Computed values

formula & case & theory & remark & transition level above valence band of 4H-SiC (0/-2) [eV] \\
\hline
interstitial O defect in the near-interface region of a SiO$_2$/4H-SiC(11$\bar{2}$0) stack & distance to interface 1 = 0.0 Å, in a-SiO$_2$, CN(Si) = 3 at q = +2, CN(Si) = 2 at q = -2 & TASK & one site in one model; the defect moves or rebonds away from this site; the same calculation in HSE06 missed its lab check & 2.13 \\